Calculated properties

r²SCAN gives trigonal LaThNiCuSi₂ (space group P3m1) a G of 47 GPa and a Young's modulus E of 123 GPa.

r²SCAN predicts that PbScHf3Ta2Sb3S18 (space group P321) has a G of 16 GPa and a Young's modulus E of 39 GPa.

r²SCAN predicts that orthorhombic Li₂Mg₃W₅N₁₀ (space group Cmcm) has a G of 180 GPa and a Young's modulus E of 435 GPa.

r²SCAN predicts that cubic Na₃B₃C₂₀ (space group Pm3̄n) has a G of 387 GPa and a Young's modulus E of 828 GPa.

r2SCAN+rVV10 predicts that rhombohedral Ba₆BiAl(BO₃)₆ (space group R3̄) has a G of 38 GPa and a Young's modulus E of 100 GPa.

r²SCAN predicts that cubic Ni₇Si (space group P4₃32) has a G of 89 GPa and a Young's modulus E of 235 GPa.

r²SCAN predicts that orthorhombic Co₂WN₃ (space group Imm2) has a G of 50 GPa and a Young's modulus E of 135 GPa.

r²SCAN gives rhombohedral Pt₈Zn (space group R3̄) a G of 64 GPa and a Young's modulus E of 176 GPa.